Calculated properties

HSE06 hybrid DFT predicts that the (100) surface of Na2PdF4 [P21/c] (ending in Na over 2 F, from the bulk band edges) has a VBM depth below vacuum of 6.0 eV.
r2SCAN+rVV10 predicts that the (110) surface of Bi3InS6 [Cmc21] (ending in S over Bi, from the bulk band edges) has a CBM depth below vacuum of 4.4 eV.